First-principles data

Formula	System	Method	Remark	Result
the aqueous cleavage of the Si-Si bond of Si(OH)-Si under the dimer of a nine-atom cage cut from Si(100) and capped with H (a cluster model of silicon) by water	3 further explicit waters, in pure water, direct path with no adduct	r2SCAN-D4/SMD//B3LYP-D4	this method missed its lab check	Gibbs energy barrier at 25 °C (largest rise from the reactants or any minimum reached first) 87.9 kJ/mol; log10 of the Eyring rate per bond in s⁻¹ (25 °C, in pure water) -2.6
oxidation of the Si–Ge bond in the SiGe cluster model SiH(GeH3)(OH)-GeH3 by HO2⁻ in water	3 further explicit waters, etchant at 1 mol/L, multistep oxidation	LC-ωPBE-D3(BJ)/SMD//B3LYP-D4	this method missed its lab check; ωB97M-V's barriers for Ge and SiGe are far above those from measured etch rates	Gibbs energy barrier at 25 °C (largest rise from the reactants or any minimum reached first) 54.3 kJ/mol; log10 of the Eyring rate per bond in s⁻¹ (25 °C, 1 mol/L of etchant) 3.3
the aqueous cleavage of the Si-C bond of Si(OH)3-CH2SiH3 (a cluster model of SiC or SiCO) by OH⁻	1 further explicit water, etchant at 1 mol/L, associative path	PBE0-D3(BJ)/SMD//B3LYP-D4	this method missed its lab check; with so few waters the separated reactants lie too high, so the etchant seems too reactive	Gibbs energy barrier at 25 °C (largest rise from the reactants or any minimum reached first) 92.9 kJ/mol; log10 of the Eyring rate per bond in s⁻¹ (25 °C, 1 mol/L of etchant) -3.5
rupture of the Si–N linkage upon OH⁻ attack on Si(NHSiH3)2(OH)–NHSiH3 (a molecular model of silicon nitride) in aqueous media	3 further explicit waters, etchant at 1 mol/L, associative path	DLPNO-CCSD(T)/CBS//B3LYP-D4 plus ωB97M-V/SMD solvation	this method missed its lab check; ωB97M-V's Si-N barriers are far below those from measured etch rates	Gibbs energy barrier at 25 °C (largest rise from the reactants or any minimum reached first) 63.4 kJ/mol; log10 of the Eyring rate per bond in s⁻¹ (25 °C, 1 mol/L of etchant) 1.7
aqueous cleavage of the Si-O bond of Si(OH)2(O⁻)-OSiH3 (a cluster model of SiO2 in an alkali) by HF	3 further explicit waters, etchant at 1 mol/L, associative path	ωB97M-V/SMD//B3LYP-D4	this method missed its lab check	Gibbs energy barrier at 25 °C (largest rise from the reactants or any minimum reached first) 43.7 kJ/mol; log10 of the Eyring rate per bond in s⁻¹ (25 °C, 1 mol/L of etchant) 5.1
OH⁻ attack on GeH3-H in water leading to Ge–H cleavage	3 further explicit waters, etchant at 1 mol/L, an alternative to the lowest path found, direct path with no adduct	ωB97M-V/SMD//B3LYP-D4	this method missed its lab check; ωB97M-V's barriers for Ge and SiGe are far above those from measured etch rates	Gibbs energy barrier at 25 °C (largest rise from the reactants or any minimum reached first) 134.8 kJ/mol
aqueous cleavage of the Si-Cl bond of Si(OSiH3)(OH)2-Cl (a cluster model of SiO2 with leftover Cl) by HF	3 further explicit waters, etchant at 1 mol/L, an alternative to the lowest path found, direct path with no adduct	ωB97M-V/SMD//B3LYP-D4	this method missed its lab check	Gibbs energy barrier at 25 °C (largest rise from the reactants or any minimum reached first) 47.1 kJ/mol
aqueous cleavage of the Si-Si bond of SiH3-SiH3 (a cluster model of silicon) by water	3 further explicit waters, in pure water, direct path with no adduct	ωB97M-V/C-PCM//B3LYP-D4	this method missed its lab check	Gibbs energy barrier at 25 °C (largest rise from the reactants or any minimum reached first) 143.1 kJ/mol; log10 of the Eyring rate per bond in s⁻¹ (25 °C, in pure water) -12.3